First-principles data

| compound | symmetry | case | theory | remark | substitution energy E_sub [eV] |
|---|---|---|---|---|---|
| Sc5Si3 | P63/mcm, no. 193 | hafnium substitutional on scandium (8-fold site), 1 in 30 | PET-MAD-S 1.6 (machine-learned potential) | - | 0.27 |
| yttrium scandate | R3, no. 146 | lead substitutional on scandium (site 2 of 2), 1 in 8 | DFT-LDA | doubtful: it includes the strain energy of another functional's geometry | 7.06 |
| In3Al3P5As | P1 | Cd substituting for In (site 2 of 3), 1 in 6 | TM | doubtful: it includes the strain energy of another functional's geometry | 1.20 |
| Nb4ZnAlC2 | P-6m2, no. 187 | nitrogen substitutional on carbon, 1 in 8 | GGA-PBEsol | - | -1.04 |
| Sr3Sc2Cu2O5Se2 | I4/mmm | Sb substituting for Se, 1 in 4 | GGA-PBEsol | - | 1.75 |
| AgZnBi | C2/m, no. 12 | copper substitutional on zinc, 1 in 8 | HSE | - | 0.06 |
| La2Mn3RhP4 | P-4m2, no. 115 | vanadium substitutional on manganese (site 3 of 3), 1 in 9 | PET-OMat-S (machine-learned potential) | - | -0.05 |
| Sr4Ti4O11 | Pmm2, no. 25 | phosphorus substitutional on oxygen (site 1 of 5), 1 in 22 | SCAN+rVV10 | doubtful: it includes the strain energy of another functional's geometry | 6.28 |
| Sc2GaAl3N6 | P4mm, no. 99 | yttrium substitutional on scandium (site 1 of 2), 1 in 8 | r²SCAN | - | 1.99 |
| LaZnSbS | R-3m | Sc substituting for La, 1 in 8 | PET-OMAD-S+D3(BJ) (machine-learned potential) | - | 0.84 |
| Sr2Zn4AlSn3 | C222, no. 21 | indium substitutional on zinc (site 2 of 3), 1 in 12 | HSE | - | 0.33 |
| PbCdSe2 | C2/m, no. 12 | aluminum substitutional on lead (site 1 of 2), 1 in 12 | TM | doubtful: it includes the strain energy of another functional's geometry | 0.43 |
| RuPd7 | Fm-3m | Mo substituting for Ru, 1 in 4 | r²SCAN | doubtful | -0.81 |
| Cs2ZnSnTe4 | I-42m, no. 121 | germanium substitutional on tin, 1 in 4 | DFT-LDA | doubtful: it includes the strain energy of another functional's geometry | 0.41 |
| Cd4Hg2S3Se3 | Pmm2 | I substituting for Se (site 1 of 3), 1 in 6 | GGA-PBEsol | - | 0.80 |
| Ta2AlC MAX phase | P63/mmc | Ni substituting for Al, 1 in 8 | SevenNet-l3i5 (machine-learned potential) | - | 1.26 |
| NiSiP2 | P3m1, no. 156 | antimony substitutional on silicon, 1 in 9 | r²SCAN | - | 1.39 |
| Sc4CuC2Sb | P-6m2, no. 187 | tin substitutional on antimony, 1 in 4 | optB88-vdW | doubtful: it includes the strain energy of another functional's geometry | 0.38 |
| Cu2ZrTe3 | C2/m, no. 12 | bromine substitutional on tellurium (next to 2 Cu and 2 Zr), 1 in 12 | HSE | doubtful: it includes the strain energy of another functional's geometry | 0.19 |
| MoSSe | - | phosphorus substitutional on sulfur in a sheet, 1 in 12 | PET-OMat-S (machine-learned potential) | - | 1.27 |
| BaPd4Bi2 | P42/mnm, no. 136 | tin substitutional on bismuth, 1 in 8 | HSE | - | -0.29 |
| Hg2SnSiAs4 | I-4, no. 82 | lithium substitutional on mercury (site 2 of 2), 1 in 8 | r2SCAN+rVV10 | - | -0.82 |
| Co2ZrSi2 | I4/mmm | Mg substituting for Co, 1 in 10 | BLYP | doubtful: it includes the strain energy of another functional's geometry | 1.72 |
| V4MoCr3 | Pmmm, no. 47 | cobalt substitutional on chromium (14-fold site), 1 in 12 | PET-OMat-S (machine-learned potential) | - | -0.44 |